crystal  symmetry  method  minimum distance from N to its nearest neighbors [Å]  maximum distance from N to its first-shell neighbors [Å]
InAl2N3  Cc  PBEsol  1.872  2.169
Y6ScAlN8  C2/m  PBEsol  2.228  2.418
ZrNbMoN3  P2_1/m  PBEsol  2.155  2.248
Hf3Zr4N7  C2/m  PBE  2.249  2.317
MgZnSi2N4  Pc  PBEsol  1.736  1.765
ScInN2  C2/m  PBEsol  2.225  2.345
Mo3FeN4  P2/m  PBE  2.120  2.185
GeSn2N4  P2_1/m  PBEsol  1.830  2.061
HfWMo2N4  P2/m  PBE  2.182  2.246
ZrNbMo2N4  P2/m  PBEsol  2.150  2.261
Sc4AlInN6  C2/m  PBEsol  2.068  2.395
Ge3Si3N8  Pm  PBE  1.743  1.867
Ga6N5P  Cm  PBEsol  1.943  2.032
Zr3Ti2N5  C2/m  r²SCAN  2.145  2.355
TaNbN2  C2/m  r²SCAN  2.065  2.369
Al2B3N2P3  Cm  LDA  1.492  1.920